compound  space group  theory  aggregate compressional wave velocity V<sub>P</sub> [km/s]  speed of sound (shear waves, polycrystal) [km/s]  θ<sub>D</sub> from the mean sound velocity [K]
Bi<sub>2</sub>Ti<sub>4</sub>SbAs<sub>5</sub>  Pm  PBEsol  4.807  2.714  338.3
TiSiO<sub>4</sub>  F-43m  SevenNet-l3i5 (machine-learned potential)  8.629  3.625  442.5
antiperovskite AlY<sub>3</sub>C  -  PET-OMAD-S (machine-learned potential)  6.138  3.871  448.4
aluminum gallium nitride Al<sub>3</sub>GaN<sub>4</sub>  Cm  r2SCAN  9.690  5.622  844.2
zinc silicide Zn<sub>2</sub>Si  Fm-3m  PET-MAD-S 1.6 (machine-learned potential)  4.529  2.207  287.8
FeCo<sub>3</sub>Pd<sub>2</sub> intermetallic  P2/m  PBEsol  5.521  2.697  392.4
Sr4SeTe2S  Cmmm  LDA+SOC  4.136  2.407  252.6
Y5ScSe3S3  Cm  PBEsol  5.566  3.193  380.9
InGa3Sb2As2  Pm  PBEsol  4.153  2.337  258.4
Ga<sub>2</sub>Al<sub>3</sub>P<sub>3</sub>Se<sub>3</sub>  Pmm2  PBEsol  5.118  2.890  340.7
MgHf<sub>3</sub>ZrZn intermetallic  I4/mmm  r2SCAN  3.968  2.165  259.8
Be<sub>2</sub>SeS  Cmmm  WC  6.361  3.470  454.4